[PBEsol ΔSCF on HSE06 geometries] epitaxial Al0.25Ga0.75N constrained to the in-plane lattice of its GaN(0001) substrate, Al atom (bonded to 3 N at 1.87 to 1.90 Å; 1.9 Å from the defect's centre; 6.2 Å into the Al0.25Ga0.75N from the interface at the N face (000-1) of GaN) at an N vacancy (charge 0; spin moment 1 μB; 6.1 Å into the Al0.25Ga0.75N from the interface at the Ga face (0001) of GaN) in a stack (remark: atoms' shifts narrowly missed their lab check; one small model of the interface; the alloy is an ordered stand-in; the frozen core made Al's shifts 12% off in test molecules): initial-state part of the Al 2p shift (relative to the same atom without the defect) = 0.63 eV